Calculated properties

- americium oxybromide, substitutional Y on the Am site (Y(Am)) in a sheet, 25% Y doping: mTASK net spin magnetisation per cell 18 μ_B, largest local spin magnetic moment μ_spin 6.111 μ_B
- TiMo2Se2Te4 in P3m1, neutral Mo vacancy (site 2 of 2), 36-atom cell: LDA (remark: doubtful) net spin magnetisation per cell 0.208 μ_B, largest local spin magnetic moment μ_spin 0.072 μ_B
- rhombohedral Sc2VAlO6 in R3, substitutional Ge on the Al site (Ge(Al)), on 1 of 4 sublattice sites: r2SCAN+rVV10 net spin magnetisation per cell 9 μ_B, largest local spin magnetic moment μ_spin 2.029 μ_B
- rhombohedral RbK2LaI6 in R3, neutral K vacancy (V(K)) (site 1 of 2), 30 atoms per supercell: r²SCAN net spin magnetisation per cell 1 μ_B, largest local spin magnetic moment μ_spin 0.155 μ_B
- trigonal RbK2I3 in P-3m1, neutral I vacancy (V(I)) (next to 3 K and 3 Rb), 24 atoms per supercell: WC (remark: doubtful: the moment doesn't fit the electron count, so bands are partly filled on this k-mesh) net spin magnetisation per cell 0.896 μ_B, largest local spin magnetic moment μ_spin 0.189 μ_B
- InGa4N5 in Imm2, Si substituting for N (next to 2 Ga and 2 In), 1 in 15: AK13 net spin magnetisation per cell 0.990 μ_B, largest local spin magnetic moment μ_spin 0.242 μ_B
- BaV2O6 in C2/m, neutral O vacancy (site 3 of 3), 27-atom cell: PBEsol+U net spin magnetisation per cell 2 μ_B, largest local spin magnetic moment μ_spin 1.715 μ_B
- rhombohedral Zn2In2O5 in R3m, substitutional P on the O site (P(O)) (site 5 of 5), on 1 of 20 sublattice sites: r²SCAN net spin magnetisation per cell 1 μ_B, largest local spin magnetic moment μ_spin 0.321 μ_B
- BaSiF6 in Fm-3m, neutral Ba vacancy, 32-atom cell: MS0 net spin magnetisation per cell 2 μ_B, largest local spin magnetic moment μ_spin 0.191 μ_B
- MgCd2HgTe4 in I-42m, Ga substituting for Hg, 1 in 4: PBEsol (remark: doubtful) net spin magnetisation per cell 0.500 μ_B, largest local spin magnetic moment μ_spin 0.103 μ_B
- orthorhombic Zn3S2Te in Imm2, neutral Zn vacancy (V(Zn)) (next to 3 S and 1 Te), 30 atoms per supercell: EV93 (remark: doubtful) net spin magnetisation per cell 0.385 μ_B, largest local spin magnetic moment μ_spin 0.074 μ_B
- monoclinic ZrO2 in P21/c, Mo substituting for Zr, 1 in 8: r²SCAN net spin magnetisation per cell 2 μ_B
- monoclinic Zn3Ta2O8 in C2/c, substitutional Lu on the Ta site (Lu(Ta)), on 1 of 4 sublattice sites: PBEsol net spin magnetisation per cell 2 μ_B, largest local spin magnetic moment μ_spin 0.361 μ_B
- K2Zn3O4 in C2/c, neutral Zn vacancy (site 1 of 2), 36-atom cell: r2SCAN+rVV10 net spin magnetisation per cell 1.987 μ_B, largest local spin magnetic moment μ_spin 0.202 μ_B
- Hf3V2Se10 in P-1, S substituting for Se (site 4 of 5), 1 in 20: HSE06 (remark: doubtful: the cells may differ in a second way, such as a distortion that only some of them made, so their differences needn't come from the stated change) net spin magnetisation per cell 5.209 μ_B, largest local spin magnetic moment μ_spin 1.696 μ_B
- tetragonal CsCaHF2 in P4/mmm, substitutional Sr on the Cs site (Sr(Cs)), on 1 of 8 sublattice sites: PBEsol (remark: doubtful: the moment doesn't fit the electron count, so bands are partly filled on this k-mesh) net spin magnetisation per cell 0.844 μ_B, largest local spin magnetic moment μ_spin 0.047 μ_B
- chalcopyrite cadmium silicon arsenide in I-42d, substitutional Sc on the Cd site (Sc(Cd)), on 1 of 8 sublattice sites: LDA (remark: doubtful) net spin magnetisation per cell 0.444 μ_B, largest local spin magnetic moment μ_spin 0.262 μ_B
- orthorhombic BaMo2F8 in Immm, neutral F vacancy (V(F)) (site 1 of 3), 33 atoms per supercell: PBEsol (remark: not the ground state) net spin magnetisation per cell 19 μ_B, largest local spin magnetic moment μ_spin 1.983 μ_B
- tetragonal Ir2Ni4GaSi in P-4m2, substitutional Sb on the Si site (Sb(Si)), on 1 of 4 sublattice sites: PBEsol (remark: doubtful) net spin magnetisation per cell 4.752 μ_B
- rhombohedral KLa2TaO6 in R3, substitutional Ti on the Ta site (Ti(Ta)), on 1 of 4 sublattice sites: r²SCAN net spin magnetisation per cell 1 μ_B, largest local spin magnetic moment μ_spin 0.290 μ_B
- orthorhombic BaMgLa2O5 in Immm, neutral La vacancy (V(La)), 45 atoms per supercell: LDA net spin magnetisation per cell 3 μ_B, largest local spin magnetic moment μ_spin 0.419 μ_B
- tetragonal CsRb2IrO4 in I-4m2, substitutional F on the O site (F(O)), on 1 of 16 sublattice sites: r2SCAN+rVV10 net spin magnetisation per cell 7.006 μ_B, largest local spin magnetic moment μ_spin 0.783 μ_B
- tetragonal hafnium germanate in I41/amd, substitutional Ga on the Ge site (Ga(Ge)), on 1 of 8 sublattice sites: LDA net spin magnetisation per cell 0.969 μ_B, largest local spin magnetic moment μ_spin 0.098 μ_B
- monoclinic Cd2Hg2SeTe3 in Pm, substitutional Mn on the Cd site (Mn(Cd)) (next to 1 Se and 3 Te), on 1 of 8 sublattice sites: PBEsol (remark: doubtful: the moment doesn't fit the electron count, so bands are partly filled on this k-mesh) net spin magnetisation per cell 4.889 μ_B, largest local spin magnetic moment μ_spin 4.133 μ_B
- Sc2ZrCo3 in P4/mmm, Ta substituting for Sc, 1 in 8: HSE06 (remark: doubtful) net spin magnetisation per cell 6.96 μ_B
- trigonal Ba3Ti2MnO9 in P-3m1, neutral Ba vacancy (V(Ba)) (site 2 of 2), 30 atoms per supercell: BLYP net spin magnetisation per cell 4 μ_B, largest local spin magnetic moment μ_spin 2.335 μ_B
- rhombohedral Cs2K2ZnSb2 in R-3m, neutral antisite Sb on the Zn sublattice (Sb(Zn)), 28 atoms per supercell: vdW-DF-C09 net spin magnetisation per cell 1 μ_B, largest local spin magnetic moment μ_spin 0.313 μ_B
- SrV3O7 in Pmmn, Fe substituting for V (10-fold site), 1 in 12: PBEsol (remark: doubtful: the moment doesn't fit the electron count, so bands are partly filled on this k-mesh) net spin magnetisation per cell 14.43 μ_B, largest local spin magnetic moment μ_spin 3.257 μ_B
- monoclinic PdSnSe3 in C2/m, neutral Sn vacancy (V(Sn)), 30 atoms per supercell: rVV10 (remark: doubtful: the moment doesn't fit the electron count, so bands are partly filled on this k-mesh) net spin magnetisation per cell 0.753 μ_B, largest local spin magnetic moment μ_spin 0.241 μ_B
- NiRhF6 in P312, neutral F interstitial, 24-atom cell: r2SCAN+rVV10 net spin magnetisation per cell 8 μ_B, largest local spin magnetic moment μ_spin 1.780 μ_B
- H4CoO2Br2 in C2/m, neutral O interstitial, 27-atom cell: PBEsol net spin magnetisation per cell 9 μ_B, largest local spin magnetic moment μ_spin 2.445 μ_B
- delafossite copper indium oxide, substitutional Zn on the In site (Zn(In)), on 1 of 7 sublattice sites: LDA+U net spin magnetisation per cell 1 μ_B, largest local spin magnetic moment μ_spin 0.135 μ_B